Calculated properties

crystal, space group, system, theory, adhesion work on the Cu(001) surface (r2SCAN meta-GGA) [J/m²], Wad/W_coh with Cu(001) (r2SCAN)
Ti6InSb, "Amm2, no. 38", partner: Cu(001), DFT (r2SCAN), 2.75, 0.786